Task: estimate the r2SCAN+U result for Pu₂KF₁₁ (space group Ibam, orthorhombic).
Answer: E_hull 0.0 meV per atom and mass per unit volume 4.45 g cm⁻³

Q: What does r2SCAN give for InPt₂Mg₃La₃ (space group P6̄2m, hexagonal)?
A: The closest Mg–In contact distance is 2.91 Å, the closest Mg–Pt contact distance is 2.92 Å and the closest La–Pt contact distance is 3.17 Å.

Task: estimate the r2SCAN result for ZnIr₂Zr (space group Fm3̄m, cubic).
Answer: imaginary part of the interband dielectric function at 0.5 eV 56, imaginary part of the interband dielectric function at 0.75 eV 47, imaginary part of the interband dielectric function at 1 eV 45, imaginary part of the interband dielectric function at 1.25 eV 41, imaginary part of the interband dielectric function at 1.5 eV 41 and imaginary part of the interband dielectric function at 2 eV 20

Task: estimate the r2SCAN result for La2Ni4Si3P (space group P4mm).
Answer: avg. Bader vol. (La) 19.7 Å³, avg. Bader vol. (Ni) 13.5 Å³, avg. Bader vol. (Si) 16.2 Å³ and avg. Bader vol. (P) 18.2 Å³